wurtzite SiGe (space group P6_3mc), (11-20)-oriented surface, 7.9 Å film, hydrogen-capped / DFT (LDA) (remark: doubtful: it includes the strain energy of another functional's geometry) / γ (relative to bulk and molecular H2): 0.117 J m-2
SnSi3 (space group Fmm2), (010)-oriented surface, 14.5 Å film, hydrogen-capped / optB88-vdW / γ (relative to bulk and molecular H2): 0.313 J m-2
β-SiC, (110)-oriented surface, 4.7 Å film, hydrogen-capped / DFT-PBE / γ (relative to bulk and molecular H2): -0.083 J m-2
Ge3Sn (space group C2/m), (110) surface, 11.9 Å film, hydrogen-capped / DFT-r2SCAN (remark: doubtful: it includes the strain energy of another functional's geometry) / γ (relative to bulk and molecular H2): 0.392 J m-2
Ge2Si (space group Imma), (100)-oriented surface, 5.9 Å film, hydrogen-capped / DFT-PBEsol / γ (relative to bulk and molecular H2): 0.294 J m-2
SnGe (space group R-3m), (0001)-oriented surface, 21.2 Å film, hydrogen-capped / PBE+D3(BJ) (remark: doubtful: it includes the strain energy of another functional's geometry) / γ (relative to bulk and molecular H2): 0.597 J m-2
SnSiGe2 (space group C2/m), (100)-oriented surface, 6.8 Å film, hydrogen-capped / PET-MAD-S 1.6 (machine-learned potential) / γ (relative to bulk and molecular H2): 0.322 J m-2
GeSi3 (space group Imm2), (010) surface, 19.2 Å film, hydrogen-capped / PET-MAD-S 1.6 (machine-learned potential) / γ (relative to bulk and molecular H2): 0.269 J m-2
Si3GeSn2 (space group Imm2), (100)-oriented surface, 8.3 Å film, hydrogen-capped / DFT-PBE / γ (relative to bulk and molecular H2): 0.220 J m-2
diamond-cubic Ge, (001)-oriented surface, 17.3 Å film, hydrogen-capped / DFT-PBEsol (remark: doubtful: it includes the strain energy of another functional's geometry) / γ (relative to bulk and molecular H2): 0.396 J m-2
GeSi2 (space group C2/c), (001)-oriented surface, 16.2 Å film, hydrogen-capped / PET-OMat-S (machine-learned potential) / γ (relative to bulk and molecular H2): 0.105 J m-2
diamond cubic Si (space group Fd-3m), (001)-oriented surface, 8.2 Å film, hydrogen-capped / AM05 / γ (relative to bulk and molecular H2): 0.460 J m-2
SnSi5 (space group Imm2), (010)-oriented surface, 11.9 Å film, hydrogen-capped / DFT-PBEsol / γ (relative to bulk and molecular H2): 0.186 J m-2
GeSi4 (space group C2/m), (100)-oriented surface, 16.9 Å film, hydrogen-capped / DFT-PBE / γ (relative to bulk and molecular H2): 0.271 J m-2
GeSi5 (space group Imm2), (010)-oriented surface, 5.8 Å film, hydrogen-capped / PET-OMat-S (machine-learned potential) / γ (relative to bulk and molecular H2): 0.080 J m-2
Si5C (space group I-4m2), (100)-oriented surface, 7.1 Å film, hydrogen-capped / DFT-r2SCAN / γ (relative to bulk and molecular H2): -0.355 J m-2